Simulation summary

amorphous SiO2 surface at a coverage of 4.1 Si-CH3 groups per nm², intact adsorbed Hf(MeCp)2Me(OMe), coverage = 0.69/nm2 | r²SCAN on r²SCAN+rVV10 geometries (remark: one small patch, and a learned potential made the glass) | shift of the vacuum level by the adsorbate (relative to the adsorbate-free surface) 0.20 eV